Simulation summary

formula; space group; case; method; result
YScInN3; Imm2; +1.5% uniaxial strain along [001], other dimensions held; PET-OMat-S (machine-learned potential); "E_strained − E_unstrained 2.688 meV atom⁻¹; uniaxial stress σ (positive in tension) 4.340 GPa"
ordered Ir₂Si₀.₅Ge₀.₅; Pmn2₁; +5.4% [100]/[001] shear strain; hybrid DFT (HSE06); "density of states within about 0.4 eV of the Fermi energy 0.343 states/eV per atom; E_strained − E_unstrained 15.17 meV atom⁻¹; τ 6.491 GPa"
ordered NbCo₂Al₀.₅Ga₀.₅; P4/mmm; P4/mmm ordering, 100% unlike pairs; DFT (PBEsol); magnetic moment 0.50 Bohr magnetons per atom
NaCu2VS4; P-42m; -; DFT (PBEsol); calculated E_gap 0.96 eV